First-principles data

Formula & Space group & Theory & Remark & Mean altermagnetic splitting in HSE06 [eV] \\
\hline
Tl2Cu3FeSe4 & P42/mcm, tetragonal & a test of r²SCAN+rVV10's magnetic order (no splitting calculated) & - & 0.000 \\
Cu(OH)F & P21/c, monoclinic & a study of an altermagnet's splitting in HSE06 (with r²SCAN's k-mesh correction) & from a coarse k-mesh & 0.071 \\
LiMnP & P4/nmm, tetragonal & a test of r²SCAN+rVV10's magnetic order (no splitting calculated) & - & 0.000 \\
KOsO2F2 & C2221, orthorhombic & a study of an altermagnet's splitting in HSE06 (with r²SCAN+rVV10's k-mesh correction) & - & 0.185 \\
KPdF3 & Pnma, orthorhombic & a study of an altermagnet's splitting in HSE06 (with r²SCAN's k-mesh correction) & from a coarse k-mesh & 0.003 \\
Os2O5 & C2/c & a study of an altermagnet's splitting in HSE06 (with r²SCAN's k-mesh correction) & - & 0.091 \\
Na3FeF6 & P21/c & a study of an altermagnet's splitting in HSE06 (with r²SCAN+U's k-mesh correction) & - & 0.005 \\
CsLiMn2Sb2 & I4mm, tetragonal & a study of an altermagnet's splitting in HSE06 (with r²SCAN+rVV10's k-mesh correction) & from a coarse k-mesh & 0.115 \\
SrFeON & I212121 & a study of an altermagnet's splitting in HSE06 (with r²SCAN's k-mesh correction) & - & 0.063 \\
K2MnTe2 & Ibam & a test of r²SCAN+rVV10's magnetic order (no splitting calculated) & - & 0.000 \\
β-Cu2P2O7 & - & a test of r²SCAN's magnetic order (no splitting calculated) & - & 0.000 \\
NiMnO3 & R3c, rhombohedral & a test of r²SCAN+U's magnetic order (no splitting calculated) & - & 0.000 \\
NbVF6 & P-1, triclinic & a test of r²SCAN+U's magnetic order (no splitting calculated) & - & 0.000 \\
Mn2O(SO4) & I41/amd & a study of an altermagnet's splitting in HSE06 (with r²SCAN's k-mesh correction) & from a coarse k-mesh & 0.063 \\
Mn2FeCl6 & Pnnm, orthorhombic & a study of an altermagnet's splitting in HSE06 (with r²SCAN+U's k-mesh correction) & from a coarse k-mesh & 0.085 \\
CuMnVO5 & C2/c, monoclinic & a study of an altermagnet's splitting in HSE06 (with r²SCAN's k-mesh correction) & from a coarse k-mesh & 0.132 \\
Fe2CrBr6 & P21/c, monoclinic & a study of an altermagnet's splitting in HSE06 (with r²SCAN+U+rVV10's k-mesh correction) & from a coarse k-mesh & 0.012 \\
schafarzikite-type NiSb2O4 & - & a study of an altermagnet's splitting in HSE06 (with r²SCAN+U+rVV10's k-mesh correction) & from a coarse k-mesh & 0.029 \\
NaFeF4 & Fdd2, orthorhombic & a study of an altermagnet's splitting in HSE06 (with r²SCAN's k-mesh correction) & - & 0.060 \\
LiFe2F6 & P42nm, tetragonal & a study of an altermagnet's splitting in HSE06 (with r²SCAN+U's k-mesh correction) & - & 0.005 \\
ZnMnCl4 & Fdd2, orthorhombic & a study of an altermagnet's splitting in HSE06 (with r²SCAN+U's k-mesh correction) & - & 0.089 \\
Na4MoFe2As4 & P-42m, tetragonal & a study of an altermagnet's splitting in HSE06 (with r²SCAN+rVV10's k-mesh correction) & from a coarse k-mesh & 0.178 \\
KMo2Cl4F3 & C2 & a test of r²SCAN's magnetic order (no splitting calculated) & - & 0.000 \\
Mg4Mn2GeO8 & I4/mmm, tetragonal & a study of an altermagnet's splitting in HSE06 (with r²SCAN's k-mesh correction) & from a coarse k-mesh & 0.099 \\
NaMnH3 & Pm-3m & a test of r²SCAN's magnetic order (no splitting calculated) & - & 0.000 \\
AgFeBr4 & P-42c, tetragonal & a study of an altermagnet's splitting in HSE06 (with r²SCAN+U+rVV10's k-mesh correction) & from a coarse k-mesh & 0.054 \\
BaNiSiO4 & Pna21, orthorhombic & a study of an altermagnet's splitting in HSE06 (with r²SCAN+U's k-mesh correction) & from a coarse k-mesh & 0.016 \\
VF4 & P21/c, monoclinic & a study of an altermagnet's splitting in HSE06 (with r²SCAN+U+rVV10's k-mesh correction) & - & 0.016 \\
KMn2AsTe & I4mm & a study of an altermagnet's splitting in HSE06 (with r²SCAN's k-mesh correction) & - & 0.317 \\
CsCrBr2Cl & Cc & a study of an altermagnet's splitting in HSE06 (with r²SCAN+U's k-mesh correction) & from a coarse k-mesh & 0.085 \\
Mn2O3 & C2/c, monoclinic & a test of r²SCAN+U's magnetic order (no splitting calculated) & - & 0.000 \\
Lu2MnFeO6 & P21/c, monoclinic & a test of r²SCAN+U's magnetic order (no splitting calculated) & - & 0.000 \\